Computed values

With DFT (r2SCAN), we obtain for an additional N atom in a-Ta4N5 (averaged over supercells, no ZPE correction) (remark: not checked against measurements; an unconverged hop may be higher; exchange with the host's own atoms wasn't searched, and may be easier; for H in metallic glasses such barriers are mostly above the measured ones; a learned potential made the glass) an activation energy for permeation per atom relative to N2 gas of 1.99 eV.
With ωB97M-V//ωB97X-D3(BJ), we obtain for gaseous Co(CO)(CNMe) (name: carbonyl(methyl isocyanide)cobalt) (remark: not checked against measurements; a ground state's spin is unsure; spin-contaminated) an AEA of 0.49 eV.
Calculations on gaseous Zr(SH)4⁺ (doublet, cation of: tetrakis(sulfanyl)zirconium) with ωB97X-D3(BJ) yield a Hirshfeld atomic charge of Zr of 0.64 e, a least positive Hirshfeld charge on one sulfanyl ligand of 0.01 e, a most positive Hirshfeld charge on one sulfanyl ligand of 0.17 e, a Hirshfeld spin population ρ_spin(Zr) of -0.02, a lowest Hirshfeld spin population on one sulfanyl ligand of 0.01 and a highest Hirshfeld spin population on one sulfanyl ligand of 0.49.
Calculations on a vacancy on the Al sublattice (V(Al)) in corundum (Al2O3) (charge state -3) with DFT (r2SCAN) yield a net Bader charge of one aluminum atom located 0.0 Å from the centre of the defect of 2.51 e, an avg. Bader charge (6 O sites, 1.9 Å from defect center) of -1.67 e, a net Bader charge of one aluminum atom located 3.5 Å from the centre of the defect of 2.51 e, an avg. Bader charge (6 O sites, 3.7 Å from defect center) of -1.65 e and an avg. Bader charge (2 Al sites, 4.4 Å from defect center) of 2.51 e.
Calculations on bis(ethylcyclopentadienyl)ruthenium adsorbed on a full inhibitor layer of hexafluoroacetylacetone (enol) (bound by Hhfac → C5HO2F6* + ½ H2; 2.7 per nm²), less one molecule per cell, on clean Cu(111) (1.48 nm² supercell) with transition-state theory on r2SCAN+rVV10 (remark: not checked against measurements; the inhibitors move aside, over an unknown barrier; with estimated vibrations) yield an Arrhenius Ea for molecular desorption at 250 °C of 1.32 eV, a log10 A (s⁻¹), molecular desorption, 250 °C of 18.2, a base-10 logarithm of the rate constant for desorption of the intact molecule in s⁻¹ at 150 °C of 2.5, a base-10 logarithm of the rate constant for desorption of the intact molecule in s⁻¹ at 250 °C of 5.5 and a base-10 logarithm of the rate constant for desorption of the intact molecule in s⁻¹ at 350 °C of 7.6.
With HSE06 on r2SCAN+rVV10 geometries, we obtain for AlN (wurtzite), Zn content 8.33% and Zr content 8.33% of cation sites ((0001) film, -3% biaxial strain, one Al40Zn4Zr4N48 SQS) (remark: this method missed its lab check) a computed bandgap energy (counting any defect levels) of 3.5 eV.
Calculations on the third transition state in the aqueous cleavage of the Si-O bond of Si(OSiH3)F2-OSiH3 (a cluster model of SiO2) by HF with HCl (3 further explicit waters, etchant at 1 mol/L, its parts already together, associative path; at this point: Si-O breaks) with ωB97M-V/SMD//B3LYP-D4 yield a Si-O WBO (bond to leaving group) of 0.22, a partial charge on the central Si from IAO population analysis of 2.06 e and an IAO charge on the leaving O of -0.86 e.
With DFT (r2SCAN), we obtain for a Ga atom (bonded to 4 O at 1.79 to 1.90 Å) (the higher in coupling of 2 such) in amorphous InGaZnO_x (In/Ga/Zn molar ratio 3/1/1) (pristine structure from quench run 4) (remark: such values missed their lab check; a learned potential made the glass) a gallium-71 quadrupolar coupling C_Q of 19.1 MHz and an EFG asymmetry parameter η of 0.58.
With scalar-relativistic r2SCAN, we obtain for an isolated neutral F–Cr atom pair (lowest electronic state found, positive when Cr carries the partial positive charge) a dipole moment at R = 0.4 Å of 1.27 D, a dipole moment at R = 0.45 Å of 0.92 D, a dipole moment at R = 0.5 Å of 0.60 D, a dipole moment at R = 0.6 Å of -0.30 D, a dipole moment at R = 0.7 Å of -1.79 D and a dipole moment at R = 0.8 Å of -2.96 D.
With DFT (PBEsol), we obtain for wurtzite Zn0.67Mg0.33O doped with Na on 4.17% of cation sites and charge-compensated by vacancies on 2.08% of the O sites (no applied stress, one quasirandom Zn30Mg16Na2O47 supercell, single-domain homogeneous reversal by way of the h-BN-type structure) (remark: the same calculation in r2SCAN+rVV10 missed its lab check; real films switch at far lower fields) a forward intrinsic coercive field (maximum-slope estimate from the switching path) of 11.0 MV/cm and an intrinsic coercive field from the maximum slope of the switching path, backward of 11.0 MV/cm.
Calculations on gaseous W(tBu)F5 (name: (tert-butyl)pentafluorotungsten) with ωB97X-D3(BJ) yield a zero-point energy EZP of 3.677 eV.
With PBEsol on HSE06 geometries, we obtain for the vacancy-O pair (V(Si)–O(C)) in 4H-SiC (space group #186) (4H polytype, charge -1, spin 1/2, on the hexagonal site of C and the quasi-cubic site of Si, about C1 symmetry, nucleus: C with 3 Si at 1.83 to 1.84 Å, with the most spin) an isotropic ¹³C hyperfine coupling constant of 85.2 MHz, an anisotropic ¹³C HFC A_aniso (A∥ = A_iso + 2A_aniso) of 45.5 MHz and a net spin within the atom's Voronoi cell of 0.528 electrons.
Calculations on Ta_Cu substitution at the (101)[010] STGB in θ-CuAl2 (1.08 at/nm² of solute) with LAK + Landauer transport (remark: the same calculation in r2SCAN missed its lab check on pure metals' clean boundaries; a lower structure of the clean boundary exists; may not be converged) yield a solute-induced increase in specific grain boundary resistance of 0.249 fΩ m², a resistance-area product of 0.926 fΩ m², a mean electron reflection probability of 47.0 % and an area-normalized Landauer conductance of 0.5077 ×10¹⁵ S/m².
Calculations on an antiparallel bilayer of SnS2 on H-MoTe2 sliding from AbA BaC to AbA CbA stacking (stacking sequence read from the bottom up, capital letters denote anions, lattice-matched by strain) with rev-vdW-DF2 (remark: not checked against measurements; rough, as the gap is nearly or fully closed; sensitive to the choice of valence shells) yield an interlayer binding energy per unit area in the AbA BaC configuration of 20.95 meV/Å², a barrier height ΔE for sliding out of the AbA BaC registry of 25.74 meV per unit cell, an areal energy barrier for lateral sliding out of the AbA BaC stacking order of 2.304 meV/Å², a sliding barrier (out of AbA CbA stacking) of 18.65 meV per unit cell and a maximum lateral restoring force per unit area for interlayer sliding out of AbA BaC stacking of 539 MPa.
Calculations on the Ir_3 cluster on α-cristobalite SiO2(101) (4.9 NH2/nm²) (not reacted with the substrate) with r2SCAN+rVV10 (remark: this method missed its lab check; may include a change of the surface itself; the surface is metastable, as it has a lower form) yield an energy of the heaped or upright form less the flat-lying form of 0.42 eV.
Calculations on the first intermediate in the cleavage of the Ge–O bond of the SiGe cluster model GeH2(SiH3)-OH by HF2⁻ in water (3 further explicit waters, etchant at 1 mol/L, associative path; at this point: adduct) with B3LYP-D4/C-PCM yield a r(Ge–O_leaving) of 2.082 Å, a new-bond length d(Ge–F) of 2.033 Å and an angle θ between the newly formed bond and the bond to the leaving group (LG) of 175 °.
With hybrid DFT (HSE06), we obtain for Al on Ge's site in rutile GeO2 (space group P42/mnm) (remark: the host's gap may be too narrow; not checked against measurements) a (1-/0) thermodynamic transition level above the valence band edge of 0.24 eV and a (1-/0) thermodynamic transition level below the conduction band edge of 3.57 eV.
With PW6B95-D3(BJ)//ωB97X-D3(BJ), we obtain for the reactant complex of the gas-phase oxygen transfer PtCl2(CO) + N2O → PtOCl2(CO) + N2 (2S+1 = 1) (remark: not checked against measurements; strong spin-orbit coupling is left out) a ΔH(298 K) relative to separated reactants of -56.8 kJ mol⁻¹.
Calculations on an In atom (bonded to 5 O; to 6 O without the defect; 2.33 Å from the defect) at an O vacancy (charge 0; the missing O was bonded to 3 In; nearest metals In at 2.0 Å, In at 2.1 Å, In at 2.3 Å, In at 2.9 Å and Zn at 3.2 Å) in amorphous InGaZnO_x (In/Ga/Zn molar ratio 10/1/1) with DFT (r2SCAN) (remark: not checked against measurements; a learned potential made the glass; it may ionize in a larger cell; with the core hole its sign may differ) yield an In 1s binding energy shift without final-state effects, relative to the In average in the defect-free film of 0.31 eV and an initial-state contribution to the In 1s binding energy shift, referenced to the same atom with no defect present of 0.49 eV.
Calculations on V_Si near the interface of 4H-SiC with SiO2 on both polar c-plane faces (SiO2 on Si-face 4H-SiC(0001), interface 1, 5.8 Å deep in the 4H-SiC, site with 4 C neighbours) with TASK (remark: one site in one model; shallow levels aren't counted; the defect moves or rebonds away from this site) yield a lowest-formation-energy charge state with the Fermi level at the valence band edge of 4H-SiC of 2 e and a q(EF = EC), 4H-SiC of -3 e.
Calculations on the F-vacancy pair (F(i)–V(Ge)) in alpha-Ge (total magnetic moment 2 μB for q = -1 and 1 μB for q = -2) with DFT (r2SCAN) (remark: the spin is unsure; this method missed its lab check) yield a (2-/1-) thermodynamic transition level above the valence band edge of 0.37 eV and a (2-/1-) thermodynamic transition level below the conduction band edge of 0.08 eV.
With DD-r2SCAN, we obtain for Ru replacing Zr (Ru(Zr)) in m-ZrO2 (most stable geometry for each charge state) (remark: the supercell may bias an open shell's anisotropy; not checked against measurements) a lowest principal elastic dipole moment at charge 0 (positive sign: defect expands the lattice) of -10.7 eV, an intermediate eigenvalue of the elastic dipole tensor in charge state 0 (positive for lattice expansion) of -2.3 eV and a largest eigenvalue of the defect force-dipole tensor at charge 0 (positive when the defect expands the lattice) of 1.5 eV.
With r2SCAN on r2SCAN+rVV10 geometries, we obtain for a Cl atom (bonded to Hf of the surface) of reacted SiCl2 (split into ClSi (on Hf and O) and Cl (on Hf)) on OH-terminated m-HfO2(-111) (terminal OH: 2.3 nm⁻², bridging OH: 2.3 nm⁻²) (surface concentration Γ = 0.76 nm⁻²) (remark: other products may be lower) a net Bader charge of the chlorine atom in the ground state of -0.71 e, a final-state Bader charge of Cl, including the core-hole charge of 0.05 e and an extra electrons in the adsorbate's Bader volumes with the core hole relative to the ground state (overestimate of charge transfer) of 0.22.
Calculations on gaseous Ni(dmamp)2 (name: bis(1-dimethylamino-2-methyl-2-propoxo)nickel) with ωB97X-D3(BJ) yield a Hirshfeld atomic charge of Ni of 0.16 e and a Hirshfeld charge on each 1-dimethylamino-2-methyl-2-propoxo ligand of -0.08 e.
With DFT (LDA), we obtain for rutile TiO2 with 2 Mg_Ti and 2 V_O per 8-f.u. cell (lowest-energy configuration found, relaxed to zero stress, space group P1, ideal rutile axes with a ≤ b, single domain at 0 K and constant strain) (remark: the same calculation in r2SCAN+rVV10 missed its lab check; the rutile cell is probably only metastable; undoped rutile TiO2 comes out much too soft) a smallest principal component of the static permittivity tensor of 18.2, a second-largest eigenvalue of the total (electronic + ionic) dielectric tensor of 22.9 and a largest principal zero-frequency dielectric constant of 32.9.
With RPBE//r2SCAN+rVV10, we obtain for the etch step (*Ge)SiF3 + *Ge-F → *Ge + *Ge + SiF4(g) (SiF4 leaving, with a neighbour's F; once the site has reacted with 2 F2) on Si0.5Ge0.5(100)-(2×1) surface, each dimer atom capped by one F (four-coordinate silicon site, initial bond distances 1.56, 1.59 and 1.59 Å to fluorine and 2.36 Å to germanium, 1.22 nm² cell) (remark: r2SCAN+rVV10 missed its lab check on desorption; one random arrangement of the alloy) a reaction energy to the separated products of -1.62 eV and an energy change on desorption of the gaseous product of -0.27 eV.
With harmonic transition-state theory on optB88-vdW//rev-vdW-DF2, we obtain for CH3C* + O* → CH2C* + OH* on Rh(211) (remark: the same calculation in rev-vdW-DF2 missed its lab check on barriers) a log10 of the forward reaction rate per site in s⁻¹ at unit coverages and 200 °C of 4.7, a log10 of the forward reaction rate per site in s⁻¹ at unit coverages and 300 °C of 6.0, a log10 of the forward reaction rate per site in s⁻¹ at unit coverages and 400 °C of 7.0 and a log10(k_rev/s⁻¹) at 300 °C, per site at unit coverages of 5.2.
With scalar-relativistic MP2, we obtain for an isolated neutral Sc–Re atom pair (lowest state identified, atoms colliding head-on, vs. initial relative kinetic energy) (remark: not checked against measurements; lacks spin-orbit coupling, which matters here) a r_min(E = 100 eV) of 1.047 Å.
Calculations on epitaxial Zn strained to the in-plane lattice of W(110) with DFT (PBEsol) (remark: the same calculation in r2SCAN+rVV10 missed its lab check on wetting) yield an energy change per atom on transferring metal from its unstrained bulk to monolayer 1 (negative when it wets) of -0.76 eV, a per-atom energy of added monolayer 2 with the unstrained bulk metal as zero of -0.01 eV, a per-atom energy of added monolayer 3 with the unstrained bulk metal as zero of 0.06 eV, a Δγ for the first monolayer, bulk-metal reference of -1.72 J m⁻², an adsorption energy per atom of the first monolayer, free-atom reference (positive = exothermic) of 2.34 eV and an energy per film atom to move the first monolayer from on top of the substrate to just below its top layer of 1.60 eV.
Calculations on wurtzite AlN with Mg on 16.7% of the cation sites and Hf on 16.7% of the cation sites ((0001) film at 0% biaxial strain, one quasi-random Al32Mg8Hf8N48 cell) with r2SCAN+rVV10 (remark: this method missed its lab check) yield an ordinary component of the high-frequency dielectric tensor, E ⊥ c of 4.76 and an ε∞ (E ∥ c) of 5.01.
Calculations on an O atom (bonded to 2 In and 1 Ga; 3.93 Å from the defect) at interstitial H (charge +1; as a hydroxyl; nearest metals In at 2.6 Å, In at 2.7 Å, In at 2.7 Å, Zn at 2.7 Å and Zn at 3.6 Å) in InGaZnO4 (amorphous, low density, 5.24 g/cm³) with HSE06 on r2SCAN geometries (remark: such values missed their lab check; a learned potential made the glass) yield a ¹⁷O quadrupolar coupling constant C_Q of 4.59 MHz.
With optB88-vdW//rev-vdW-DF2, we obtain for the elementary step CH3CO* + * → CH3* + CO* on Ru(10-11) (remark: not checked against measurements) a surface reaction energy ΔE, each adsorbate in its own cell of -0.39 eV.